DFT results

(0001)-oriented hexagonal Pd-Ag compound PdAg3 surface (P63/mmc), 11.6 Å slab by DFT-r2SCAN (remark: doubtful) -> N(E) within ~0.2 eV of EF 0.278 states/eV per atom